Calculated properties

MgNi2P (Pnma) by r2SCAN => average volume per atom 12.6 Å3/atom
FeCo4Ni4 (P-3m1), (01-13) surface by r2SCAN => WF 4.98 eV
Al₂GeTe (I-42d, No. 122) by HSE06 => calculated band gap 1.63 eV
BaCu₃O₄ (Cmmm, No. 65) by r2SCAN => ρ 5.45 g/cm³, energy above the lowest-energy combination of other phases 11 meV/atom, atomization energy per atom 4.44 eV/atom